According to DFT-r2SCAN, triclinic LiLa2VO6 (P-1, triclinic) (at T = 600 K) has a 50% quantile of the κL-weighted phonon frequency distribution for a 100 nm grain size of 73 cm-1 and a 90% quantile of the κL-weighted phonon frequency distribution for a 100 nm grain size of 394 cm-1.

According to r2SCAN+U, cubic Ni2TiO4 (Fd-3m, cubic) (at T = 300 K) has a 50% quantile of the κL-weighted phonon frequency distribution for a 100 nm grain size of 116 cm-1 and a 90% quantile of the κL-weighted phonon frequency distribution for a 100 nm grain size of 254 cm-1.

According to DFT-r2SCAN, monoclinic MgB12C2 (at T = 300 K) has a 50% quantile of the κL-weighted phonon frequency distribution for a 100 nm grain size of 272 cm-1 and a 90% quantile of the κL-weighted phonon frequency distribution for a 100 nm grain size of 513 cm-1.

At the DFT-r2SCAN level, tetragonal CaMg6ZnO8 (P4/mmm, tetragonal) (at T = 600 K) shows a 50% quantile of the κL-weighted phonon frequency distribution for a 100 nm grain size of 120 cm-1 and a 90% quantile of the κL-weighted phonon frequency distribution for a 100 nm grain size of 386 cm-1.

According to r2SCAN+U, mullite-type NdMn2O5 (at T = 300 K) has a 50% quantile of the κL-weighted phonon frequency distribution for a 100 nm grain size of 88 cm-1 and a 90% quantile of the κL-weighted phonon frequency distribution for a 100 nm grain size of 256 cm-1.

At the r2SCAN+rVV10 level, SrCa2Bi2 (P-3m1) (at 300 K) shows a 50% quantile of the κL-weighted phonon frequency distribution for a 100 nm grain size of 40 cm-1 and a 90% quantile of the κL-weighted phonon frequency distribution for a 100 nm grain size of 74 cm-1.

According to DFT-r2SCAN, Cd2SiO4 (Fddd) (at 600 K) has a 50% quantile of the κL-weighted phonon frequency distribution for a 100 nm grain size of 63 cm-1 and a 90% quantile of the κL-weighted phonon frequency distribution for a 100 nm grain size of 362 cm-1.

According to r2SCAN+U, triclinic BaCoNb2O8 (P-1, triclinic) (at T = 600 K) has a 50% quantile of the κL-weighted phonon frequency distribution for a 100 nm grain size of 78 cm-1 and a 90% quantile of the κL-weighted phonon frequency distribution for a 100 nm grain size of 632 cm-1.

According to DFT-r2SCAN, Sr4Al6O12Te sodalite (at T = 300 K) has a 50% quantile of the κL-weighted phonon frequency distribution for a 100 nm grain size of 223 cm-1 and a 90% quantile of the κL-weighted phonon frequency distribution for a 100 nm grain size of 512 cm-1.

At the DFT-r2SCAN level, monoclinic BaCuSi2P3 (P21/m, monoclinic) (at T = 600 K) shows a 50% quantile of the κL-weighted phonon frequency distribution for a 100 nm grain size of 56 cm-1 and a 90% quantile of the κL-weighted phonon frequency distribution for a 100 nm grain size of 304 cm-1.

According to DFT-r2SCAN, orthorhombic Sr2Fe3O3Se2 (Pbam, orthorhombic) (at T = 300 K) has a 50% quantile of the κL-weighted phonon frequency distribution for a 100 nm grain size of 76 cm-1 and a 90% quantile of the κL-weighted phonon frequency distribution for a 100 nm grain size of 232 cm-1.

At the DFT-r2SCAN level, Ca3LaRhO6 (R-3c) (at 300 K) shows a 50% quantile of the κL-weighted phonon frequency distribution for a 100 nm grain size of 80 cm-1 and a 90% quantile of the κL-weighted phonon frequency distribution for a 100 nm grain size of 307 cm-1.